First-principles data

rev-vdW-DF2 gives Hf₂CSi (Pmmn) a density of states N(E) averaged over approximately EF ± 0.2 eV of 0.254 states/eV per atom.
DFT-PBE predicts that MoRu₂Al (Fm3̄m) has a density of states N(E) averaged over approximately EF ± 0.2 eV of 0.968 states/eV per atom, a mean Fermi velocity ⟨vF⟩ of 2.390 10⁵ m/s, a Drude plasma energy ħω_p averaged over directions of 3.643 eV, a ρ × λ (directional average) of 10.54 10⁻¹⁶ Ω m², a G_VRH of 85.24 GPa and an isotropic Young's modulus in the Voigt–Reuss–Hill (VRH) scheme of 229.1 GPa.